Calculated properties

1. SrRh3P2 in C2/m, (11-3) surface: r²SCAN work function Φ 3.68 eV
2. Ti3GeN in Cmcm, (130) surface: r²SCAN work function Φ 4.03 eV
3. Gd3InSi in Cmmm, (010) surface plane: r²SCAN work function Φ 3.09 eV
4. ordered V3Ge0.5Si0.5 in Pm-3, (210) surface plane: r²SCAN work function Φ 4.24 eV
5. Fe2Al13 in P-1, (212) surface plane: r²SCAN work function Φ 4.15 eV
6. TiNbRe2 in Fm-3m, (221) surface plane: r²SCAN work function Φ 4.15 eV
7. BaSi2 in P6/mmm, (10-11) surface: r²SCAN work function Φ 3.12 eV
8. Hf3Se in Cmcm, (010) surface plane: r2SCAN+rVV10 work function Φ 3.95 eV
9. Sc4AsS2 in Cmcm, (023) surface plane: r2SCAN+rVV10 work function Φ 3.38 eV
10. WMn8Ni9Al18 in C2/m, (010) surface plane: r²SCAN work function Φ 4.58 eV
11. LaGeSb in Cmcm, (130) surface plane: r²SCAN work function Φ 3.66 eV
12. Hf4ZrN6 in Cmcm, (130) surface plane: r²SCAN work function Φ 2.26 eV
13. Zr3CAs in Cmcm, (010) surface plane: r²SCAN work function Φ 4.29 eV
14. PbSe2 (lead diselenide) in I4/mcm, (112) surface plane: PBEsol work function Φ 4.39 eV
15. Mg2OsCu3 in R-3m, (01-12) surface: r²SCAN work function Φ 4.13 eV
16. Y2GaP in Cmcm, (111) surface plane: r²SCAN work function Φ 3.56 eV
17. Zr6C5O in C2/m, (10-1) surface plane: r²SCAN work function Φ 3.12 eV
18. NbNi2B2 in I4/mmm, (114) surface plane: r²SCAN work function Φ 4.46 eV
19. Zr5Si4 in Pnma, (021) surface plane: r²SCAN work function Φ 3.82 eV
20. Zr2AuSb3 in P-4m2, (001) surface: r²SCAN work function Φ 4.71 eV
21. HfTiAs in I4/mmm, (110) surface: r²SCAN work function Φ 3.74 eV
22. CoPd8 in I4/mmm, (301) surface plane: r²SCAN work function Φ 5.08 eV
23. Cu24Al5 in I-43m, (100) surface plane: r²SCAN work function Φ 4.68 eV
24. Er6CoTe2 in Amm2, (010) surface: r2SCAN+rVV10 work function Φ 3.15 eV
25. V5GaC2 in Immm, (015) surface plane: r²SCAN work function Φ 3.82 eV
26. La2Pd3Cd in Pnma, (111) surface plane: r²SCAN work function Φ 2.85 eV
27. Sc3PN in Cmcm, (011) surface plane: r2SCAN+rVV10 work function Φ 3.40 eV
28. La3AuN in Pnma, (121) surface plane: r²SCAN work function Φ 2.33 eV
29. NaCu3Sb2 in P-3m1, (01-11) surface: r²SCAN work function Φ 4.21 eV
30. rhombohedral Y2Fe17, (10-11) surface plane: r²SCAN work function Φ 3.79 eV
31. TaNb7 in I4/mmm, (114) surface: r²SCAN work function Φ 4.61 eV
32. Sc6O in P-31m, (11-21) surface: PBEsol work function Φ 3.44 eV